{"formula": "Sn9Si", "sg": "R3m", "xc": "DFT (PBEsol)", "remark": "without LO-TO splitting", "highest-frequency Γ mode without LO–TO splitting [cm^-1]": 316}
{"formula": "Cd2 I6 Mn1", "sg": "P-31m", "case": "at the lattice parameters of Ca2MnI6", "xc": "r2SCAN+rVV10", "remark": "without LO-TO splitting", "highest-frequency Γ mode without LO–TO splitting [cm^-1]": 142}
{"formula": "Sr2PdPtCd6", "sg": "Amm2", "xc": "DFT (PBEsol)", "remark": "without LO-TO splitting", "highest-frequency Γ mode without LO–TO splitting [cm^-1]": 174}
{"formula": "Cd2HgS2Te", "sg": "Imm2", "xc": "Stillinger-Weber (force field)", "remark": "without LO-TO splitting", "highest-frequency Γ mode without LO–TO splitting [cm^-1]": 369}
{"formula": "Zr6Al2GaC3", "sg": "C2/m", "case": "-1% biaxial strain in the (001) plane", "xc": "DFT (PBEsol)", "remark": "without LO-TO splitting", "highest-frequency Γ mode without LO–TO splitting [cm^-1]": 608}
{"formula": "tetragonal thallium indium telluride", "sg": "I4/mcm", "case": "4.5 GPa", "xc": "DFT (PBEsol)", "remark": "without LO-TO splitting", "highest-frequency Γ mode without LO–TO splitting [cm^-1]": 194}
{"formula": "Al1 Ge2 O7 Sc1", "sg": "C2", "xc": "DFT (PBEsol)", "remark": "without LO-TO splitting", "highest-frequency Γ mode without LO–TO splitting [cm^-1]": 918}
{"formula": "silver hexathiohypodiphosphate", "sg": "Imm2", "xc": "MACE-MPA-0 (machine-learned potential)", "remark": "without LO-TO splitting", "highest-frequency Γ mode without LO–TO splitting [cm^-1]": 435}